DFT results

discandium trisulfide in No. 12 by r2SCAN shifted to the HSE06 gap => computed optical absorption onset relative to Eg 0.97 eV, direct optical absorption onset E_onset at 10 μm⁻¹ 3.17 eV, α at 589 nm (direct transitions only) 0.00 per μm, ideal solar cell efficiency η (thickness L = 0.5 μm, direct absorption) 5.1 %
Au4CuPd4 in No. 139 by r2SCAN => bulk modulus K 170 GPa
CsAgPuBr5 in C2/c by r2SCAN+rVV10 => plutonium site moment 4.81 Bohr magnetons
Cu2C4N2H3SCl in No. 2 by r2SCAN+SOC => VB spin splitting 0.00 meV, VB spin-splitting coefficient α 0.00 eV Å, SOC-induced conduction-band spin splitting 0.00 meV, spin-splitting parameter α of the conduction band 0.00 eV Å
AuBaGe2 in No. 63 by r2SCAN => ε1 at 633 nm 0.36, ε2 at 633 nm 13
potassium lanthanum ferrocyanide in No. 163, 57Fe Mössbauer spectrum by r2SCAN => chemical isomer shift of Fe relative to metallic α-iron -0.23 mm/s, nuclear quadrupole splitting of Fe -0.05 mm/s, electric field gradient Vzz at Fe -0.32 ×10²¹ V/m², η of the EFG at Fe 0.00
Ni2Pd in No. 62 by r2SCAN => palladium site moment 0.24 Bohr magnetons
Ca2AgIrO6 in P1 by r2SCAN => net magnetic moment μ 0.00 μB/atom
Zr6CuO in P-1 by r2SCAN => CIELAB lightness L* 79, CIELAB a* 1, colour coordinate b* 1, metric chroma C*ab 1
CdCl6Cs2Sn in No. 225 by r2SCAN+rVV10 => average volume per atom 31.0 A^3/atom
HfNbMn4 in F-43m by r2SCAN => magnitude of the Nb spin magnetic moment with spin-orbit coupling 0.59 Bohr magnetons, magnitude of the Mn spin magnetic moment with spin-orbit coupling 3.09 Bohr magnetons
In3IrSi2Y3 in No. 189 by r2SCAN => first-neighbor distance r(In–Si) 2.77 Å, first-neighbor distance r(Ir–In) 2.79 Å, first-neighbor distance r(Y–Ir) 2.93 Å